{"compound": "zinc-blende BeS", "space_group": "F-43m", "method": "rev-vdW-DF2", "energy relative to the wurtzite structure [meV/atom]": -7.77}
{"compound": "rock-salt gallium nitride", "space_group": "Fm-3m", "method": "r²SCANh", "remark": "doubtful: it includes the strain energy of another functional's geometry", "energy relative to the wurtzite structure [meV/atom]": 473.4}